Cr1 O5 P1 V1 [C2/c]
functional: r2SCAN+U
largest atomic moment: 2.36 μB
magnetisation: 0.00 T
lead of parallel spins over the best other order: -175.4 meV per magnetic atom

Ba3MoTc2O9 [P4/mmm]
functional: r2SCAN+U
largest atomic moment: 1.49 μB
magnetisation: 0.00 T

B2 Si1 V2 [P63/mmc]
functional: r2SCAN
largest atomic moment: 0.73 μB
magnetisation: 0.43 T
size of the spin polarisation at Fermi level: 22 %
lead of parallel spins over the best other order: 13 meV per magnetic atom

Li1 Mn2 Sb4 Sr2 [P4mm]
functional: r2SCAN
largest atomic moment: 4.16 μB
magnetisation: 0.00 T
size of the spin polarisation at Fermi level: 0.0 %
lead of parallel spins over the best other order: -221 meV per magnetic atom

Cl2 H5 N1 V1 [P21/m]
functional: r2SCAN
largest atomic moment: 1.82 μB
magnetisation: 0.00 T
lead of parallel spins over the best other order: -250 meV per magnetic atom

LiMnFe2O4 [I-4m2]
functional: r2SCAN
largest atomic moment: 3.98 μB
magnetisation: 0.00 T
size of the spin polarisation at Fermi level: 0.0 %
lead of parallel spins over the best other order: -35.7 meV per magnetic atom

F6 Mg1 Rb2 V1 [Pmma]
functional: r2SCAN
largest atomic moment: 2.14 μB
magnetisation: 0.00 T
lead of parallel spins over the best other order: -254 meV per magnetic atom

Mg1 O3 V2 [P63/mmc]
functional: r2SCAN+U
largest atomic moment: 2.16 μB
magnetisation: 0.00 T
lead of parallel spins over the best other order: -374 meV per magnetic atom